First-principles data

[r²SCAN] 4H-silicon carbide, magnesium substitutional on silicon next to a magnesium substitutional on silicon, hexagonal and quasi-cubic Si sites, net spin 2 μB at charge 0 and 3 μB at charge -1, metastable configuration at charge 0 (remark: may be a broken-symmetry spin state; the spin is unsure; such values missed their lab check): E(q = 0, Req of q = -1) − E(q = 0, Req of q = 0) = 0.20 eV, Huang–Rhys factor S for relaxation in charge state 0 from the geometry of charge state -1 = 3.0, effective mode energy in charge state 0, one-dimensional 0/-1 configuration coordinate = 50 meV, E(q = -1, Req of q = 0) − E(q = -1, Req of q = -1) = 0.22 eV, Huang–Rhys factor S for relaxation in charge state -1 from the geometry of charge state 0 = 3.4, effective mode energy in charge state -1, one-dimensional 0/-1 configuration coordinate = 51 meV
[r²SCAN] alpha-alumina (space group R-3c, rhombohedral), mercury substitutional on aluminum, net magnetization 1 μB (q = +2), 2 μB (q = +1) (remark: one charge would lose its carrier to a band; from an extrapolated curve; such values missed their lab check): E(q = +2, Req of q = +1) − E(q = +2, Req of q = +2) = 0.65 eV, Huang–Rhys factor S for relaxation in charge state +2 from the geometry of charge state +1 = 11
[DD-r2SCAN] baddeleyite-type hafnium oxide, fluorine substitutional on oxygen next to a titanium substitutional on hafnium, O site, CN = 3 (Hf), d_avg = 2.08 Å, M = 1 μB (q = 0), 2 μB (q = -1) (remark: such values missed their lab check): E(q = 0, Req of q = -1) − E(q = 0, Req of q = 0) = 1.03 eV, Huang–Rhys factor S for relaxation in charge state 0 from the geometry of charge state -1 = 17, effective mode energy in charge state 0, one-dimensional 0/-1 configuration coordinate = 56 meV, E(q = -1, Req of q = 0) − E(q = -1, Req of q = -1) = 0.98 eV, Huang–Rhys factor S for relaxation in charge state -1 from the geometry of charge state 0 = 17, effective mode energy in charge state -1, one-dimensional 0/-1 configuration coordinate = 52 meV
[r²SCAN] wurtzite gallium nitride (space group P63mc, hexagonal), lithium substitutional on gallium next to a magnesium substitutional on gallium, total spin moment of 1 μB in the 0 charge state and 2 μB in the -1 charge state, with a metastable structure in the -1 charge state (remark: the spin is unsure; such values missed their lab check): E(q = 0, Req of q = -1) − E(q = 0, Req of q = 0) = 0.96 eV, Huang–Rhys factor S for relaxation in charge state 0 from the geometry of charge state -1 = 35, effective mode energy in charge state 0, one-dimensional 0/-1 configuration coordinate = 24 meV, effective mode energy in charge state -1, one-dimensional 0/-1 configuration coordinate = 26 meV, emission linewidth at 0 K for hole capture by the -1 charge state = 0.41 eV
[HSE] diamond cubic silicon, aluminum substitutional next to interstitial chromium, net magnetization 4 μB (q = +1), 5 μB (q = 0) (remark: such values missed their lab check): E(q = +1, Req of q = 0) − E(q = +1, Req of q = +1) = 0.07 eV, Huang–Rhys factor S for relaxation in charge state +1 from the geometry of charge state 0 = 2.9, effective mode energy in charge state +1, one-dimensional +1/0 configuration coordinate = 23 meV, E(q = 0, Req of q = +1) − E(q = 0, Req of q = 0) = 0.07 eV, Huang–Rhys factor S for relaxation in charge state 0 from the geometry of charge state +1 = 3.1, effective mode energy in charge state 0, one-dimensional +1/0 configuration coordinate = 23 meV